compound & space group & system & method & remark & result \\
\hline
ZrSi7C8 & P3m1 & - & GFN1-xTB (tight binding) & - & hole mass (harmonic mean over directions) 1.265 m_e \\
Zn3Al2Ge3N8 & Cmm2 & - & PET-OMAD-S (machine-learned potential) & - & lowest optical phonon at the zone centre (negative if imaginary) 110.5 cm⁻¹ \\
MgSnO₃ (magnesium metastannate) & R3m, No. 160 & (0001) plane strained biaxially by +1% & rev-vdW-DF2 & - & energy relative to the unstrained cell 2.909 meV/atom; mean in-plane stress, positive in tension 3.383 GPa \\
GaBO₂Te & Cc, No. 9 & - & HSE06@PBE & - & calculated band gap 1.62 eV \\
Ge₄Si & Imma, No. 74 & (001) plane strained biaxially by +3% & PBEsol & - & volume 22.9 Å³ per atom \\
InSbSe₂Te & R3m, No. 160 & (0001) plane strained biaxially by -1% & PBEsol+D3 & doubtful: the gap is so narrow that the bands may be crossed or inverted & calculated smallest direct gap 0.233 eV \\
LaSe & Fm-3m & on the lattice of LaTe & PBEsol & - & density of states within about 0.2 eV of the Fermi level 0.767 states/eV per atom; mean Fermi velocity 5.564 10⁵ m/s; shear modulus (Hill average) 22.58 GPa; Young's modulus (Hill average) 54.27 GPa; elastic constant C11 74.98 GPa; elastic constant C12 7.98 GPa \\
CuAu-ordered InGaSb₂ & P-4m2, No. 115 & (001) plane strained biaxially by +2% & LDA & without LO-TO splitting & highest zone-center phonon 200 cm⁻¹ \\
PtNi₃Ge₂Si₂ & Pm, No. 6 & (100) plane strained biaxially by +0.5% & PBE & - & longest distance from Pt to its first shell of neighbours 2.906 Å; strain normal to the (100) plane -0.491 % \\
tungsten molybdenum telluride WMoTe₄ & P-6m2, No. 187 & - & rev-vdW-DF2 & - & formation energy -0.15 eV per atom \\
intermetallic Ti₂TaAl₃ & Pmmm, No. 47 & (100) plane strained biaxially by +1% & EAM (force field) & doubtful: it relaxed to a cell whose proportions differ from the given one's by over 8% & energy relative to the unstrained cell 1.807 meV/atom; mean in-plane stress, positive in tension 1.604 GPa \\
tetragonal indium(II) telluride & I4/mcm, No. 140 & -1.5% [110] uniaxial strain & PET-OMAD-S (machine-learned potential) & without LO-TO splitting & highest zone-center phonon 182 cm⁻¹ \\